Calculated properties

According to r2SCAN meta-GGA, a Ge dangling bond (backed by two O and one Ge) near the interface of GeO2 on Ge(001) (model 2) (1.1 Å into the amorphous GeO2 from interface 1, total charge 0, reaction: Ge-H + HF → Ge-F + H2) (remark: one path at one site in one model; not checked against measurements) has a forward activation energy of 1.57 eV, a reverse energy barrier of 1.25 eV and a reaction energy, ΔE of 0.32 eV.
At the r2SCAN+rVV10 level, one Ar atom on free-standing graphene with a 16-atom hole (four rings, fused as in pyrene) whose 10 rim atoms are replaced by O (in the physisorbed state) shows a perpendicular distance to the sheet mid-plane of 1.55 Å, a lateral offset from the center of the defect of 1.67 Å, a QTAIM charge of Ar of 0.00 e, a shortest guest–sheet Ar–O distance of 3.42 Å, a max. atomic displacement (sheet) of 0.00 Å and a total m$_{spin}$ of 0.00 μ_B.
At the ωB97M-V//r2SCAN+rVV10 level, the reaction La(CF3COO)* + 2 Cl* → La vacancy + LaCl2(CF3COO)(g) at a top La atom (originally bonded to 8 Cl) on (10-10)-oriented LaCl$_{3}$ surface (periodic surface cell, 1.96 nm² in area) (remark: not checked against measurements) shows a ΔE$_{des}$ of the etch product of 5.53 eV.
According to collision-limit rate theory on ωB97M-V//ωB97X-D3(BJ), the protolytic elimination of HF from Nb(OH)3F2 + H2O to form Nb(OH)4F in the gas phase (remark: this method missed its lab check on rates; no saddle was found, and the real rate may be far lower) has a log10 of the upper-bound bimolecular rate constant in cm³/(molecule·s) at 100 °C (high-pressure limit) of -15.3, a log10 of the upper-bound bimolecular rate constant in cm³/(molecule·s) at 200 °C (high-pressure limit) of -14.1, a log10 of the upper-bound bimolecular rate constant in cm³/(molecule·s) at 300 °C (high-pressure limit) of -13.3 and a log10 of the upper-bound bimolecular rate constant in cm³/(molecule·s) at 400 °C (high-pressure limit) of -12.7.
According to r2SCAN+rVV10//rev-vdW-DF2, Rh(Me-amd)(CO)2 adsorbed on Rh(111) precovered with 11.4 Al per nm² (1.57 nm² cell, Me-amd: N,N'-dimethylacetamidinate) (remark: the same calculation in rev-vdW-DF2 missed its lab check on clean surfaces; the surface itself rearranges; the layer rearranges into a higher form than its reference, and a lower one may exist; an adsorbed state may be short-lived; it may split as it lands; a ligand is bound by another atom than usual; the layer has a lower arrangement that the search missed; the search may have missed a lower arrangement of the layer; the slab's lower magnetic state isn't used; it binds differently on the clean surface) has a ΔE$_{ads}$ relative to the clean surface (positive = weaker adsorption) of -0.07 eV.
At the RPBE on rescaled r2SCAN geometries level, helium trapped by the aluminum vacancy in intermetallic Ni$_{3}$Al in Pm-3m (remark: not checked against measurements; run without spin, though r2SCAN would give the crystal moments) shows a base-10 logarithm of the number of vacancies per host atom needed to bind half of the helium atoms at 100 °C of -36.5, a base-10 logarithm of the number of vacancies per host atom needed to bind half of the helium atoms at 400 °C of -20.2 and a base-10 logarithm of the number of vacancies per host atom needed to bind half of the helium atoms at 800 °C of -12.7.
At the PBE0-D3(BJ) on r2SCAN+rVV10 geometries level, the reaction Si-N + HBr → Si-Br + H-N of one molecule with one Si-N bond in a-SiOCN containing 11 at.% H (Si$_{40}$O$_{40}$N$_{18}$C$_{10}$H$_{14}$ cell) (one typical site, bond length 1.74 Å, attacked Si bound to 3 O and 1 N, leaving N bound to 1 H and 2 Si with angles of 107° and 139° to that bond) (remark: the glass is a bond-switching model) shows a theoretical HOMO–LUMO gap at Γ of the initial molecule-free cell of 6.67 eV and a theoretical reactant-state energy gap of the cell at the Gamma point (molecule alongside) of 6.66 eV.
At the r2SCAN with half a core hole level, an O atom (of a hydroxyl; neighbours In at 2.18 Å (which has 5 O), In at 2.26 Å (5 O), In at 2.28 Å (5 O); H at 0.999 Å; 1.0 Å from the defect) at interstitial H (charge +1; as a hydroxyl; nearest metals In at 2.5 Å, In at 2.5 Å, Zn at 2.6 Å, In at 2.7 Å and In at 2.7 Å) in amorphous InGaZnO4 of low density (4.75 g/cm³) (1 eV broadening, energy scale calibrated to ZnO's measured peak) (remark: not checked against measurements; a learned potential made the glass) shows an O K-edge XAS peak cross-section (1st of 2 peaks) of 0.68 Mb and an O K-edge absorption cross section at the 2nd of 2 peaks of 1.38 Mb.
According to HSE06 ΔSCF on r2SCAN geometries, a vanadium-on-Hf substitution in hafnon (HfSiO$_{4}$) (charge +1, atom: Si with 4 O at 1.62 to 1.66 Å, 3.5 Å from the defect) (remark: such values missed their lab check; the frozen core may make Si's shifts 10 to 20% too large) has a Si 2p core-level shift relative to the perfect crystal of 0.41 eV.
According to r2SCAN on r2SCAN+rVV10 geometries, a Si atom (in a molecule with no bond to the surface; bonded to 3 H and N) of intact adsorbed SiH3(NiPr2) on amorphous Al2O3 with 7.2 OH per nm² (coverage 0.90 per nm²) (remark: one small patch, and a learned potential made the glass; the surface is metastable, as it has a lower form) has a Bader effective charge of silicon in the ground state of 2.71 e, a Bader charge of Si with the core hole (hole charge included) of 2.05 e and a ΔN$_{Bader}$ of the adsorbate (core-hole state minus ground state, overestimates charge transfer) of 0.08.
At the r2SCAN meta-GGA level, a pair made of H at an interstitial site and an In-on-Ga substitution (H$_{\mathrm{i}}$–In$_{\mathrm{Ga}}$) in monoclinic Ga$_{2}$O$_{3}$ (+1 charge state, on the gallium site with 6 oxygen neighbors between 1.94 and 2.07 Å) shows a QTAIM charge of a single O atom 3.6 Å away from the defect centre of -1.31 e, a QTAIM charge of a single O atom 3.7 Å away from the defect centre of -1.29 e and a QTAIM charge of a single Ga atom 3.7 Å away from the defect centre of 2.00 e.
According to rev-vdW-DF2, the reaction Ru(acac)2(CO)2* + O* → Ru(acac)(CO)2* + CH3C(O)2CHC(CH3)O* on Ru(0001) precovered with 5.0 O per nm² (1.59 nm² cell, acac: acetylacetonate) (remark: this method missed its lab check on clean surfaces' barriers; a lower path, on which other bonds change too, may exist; only an estimate, as no saddle converged) has an activation barrier with respect to the separately adsorbed reactants of 1.26 eV.
At the ωB97M-V//ωB97X-D3(BJ) level, an intermediate in the gas-phase ligand metathesis NbI$_{5}$ + BCl$_{3}$ → NbClI$_{4}$ + BCl$_{2}$I (total spin 0, having both the existing and the new bonds) (remark: not checked against measurements) shows a relative enthalpy at 298 K (vs. separated reactants) of 8.5 kJ mol⁻¹.
According to PBEsol ΔSCF on r2SCAN+rVV10 geometries, an O atom (in C9H21O3Ti; bonded to C and Ti; accepting an H bond from O; one of 2 alike) of the adsorbed product of the step O-H* + Ti(OiPr)4 → O-Ti(OiPr)3* + iPrOH on amorphous HfO2 with 6.7 OH per nm² (coverage 0.84 per nm²) (remark: its lab check passed, but had no case like this; one small patch, and a learned potential made the glass; the product may have lower forms) has a binding energy E$_{b}$ of the oxygen 1s level with respect to the vacuum level of the surface without adsorbates (calibrated to one measured line) of 535.46 eV and an O 1s core-level shift with respect to the substrate line of 0.95 eV.
At the HSE06-D3(BJ)//r2SCAN+rVV10 level, the etch step *OH + *OH → *O + H2O(g) (H2O forming from OH and a neighbouring OH; once the site has reacted with 2 HCl) on unpassivated hexagonal La$_{2}$O$_{3}$(0001) (simulation box with 1.20 nm² in-plane area) (remark: the initial surface may have a lower form) shows a theoretical band gap of the thin slab before the reaction step, including surface states of 5.04 eV, a HOMO level of the slab before the etch step (E$_{vac}$ = 0) of -6.57 eV and a pre-reaction lowest unoccupied energy level of the slab with respect to vacuum of -1.53 eV.
According to r2SCAN meta-GGA, Ta diffusion along the coincidence interface of Ru(0001) with Ta-terminated WC-type TaN(0001) (coincidence-site match of 16:13 surface cells, θ = 13.9°, TaN strain 2.2%, 2.2%) (remark: this method missed its lab check; an idealized interface; metastable, as the host can rebuild around the defect) has an energy of the Ta_Ru–V_Ru pair relative to the most stable Ta state there of 1.35 eV.